* reactant complex of the gas-phase abstraction Co(acac)2 + CH3 → Co(CH3C(O)CHC(CH2)O)(acac) + CH4, quintet; acac: acetylacetonate: ωB97M-V//ωB97X-D3(BJ) (remark: not checked against measurements) enthalpy at 298 K with respect to the infinitely separated reactants -6.5 kJ mol⁻¹
* reactant complex of the gas-phase reaction Mo(N(CH3)2)4 + cyclo[OSiH2OSiH2] → Mo(OSiH2OSiH2N(CH3)2)(N(CH3)2)3, singlet; second reactant: a molecular model of a siloxane ring of two Si; surface modeled: silica: PBE0-D3(BJ)//ωB97X-D3(BJ) (ωB97X-V for some structures) (remark: not checked against measurements) enthalpy at 298 K with respect to the infinitely separated reactants -74.0 kJ mol⁻¹